Calculated properties

DFT-HSE06 gives tetragonal MgNaAsO₄ [No. 82] a computed Eg of 5.84 eV.

DFT-HSE06 predicts that orthorhombic Rh₂Re [No. 63] ((010) biaxial strain, ε = -1%) has a computed Eg of 0.00 eV.